DFT results

1. CeGa2Pd2 (space group P4/nmm), (100) surface plane, slab thickness = 4.2 Å: DFT-PBEsol (remark: doubtful) density of states within about 0.2 eV of the Fermi level 2.504 states/eV per atom
2. AlAu2, slab cut parallel to the (110) plane, about 9 Å thick, with beryllium in place of the outermost aluminum: DFT-PBE (remark: doubtful) density of states within about 0.2 eV of the Fermi level 0.302 states/eV per atom
3. CoSi2, (110) film, about 8 Å thick, with W for the outermost Si: DFT (LDA) density of states within about 0.2 eV of the Fermi level 1.219 states/eV per atom, largest spin moment on one atom 0.000 μB
4. AgCuTi2 (space group P4mm), (110) surface plane, slab thickness = 6.7 Å: DFT-PBE density of states within about 0.2 eV of the Fermi level 1.145 states/eV per atom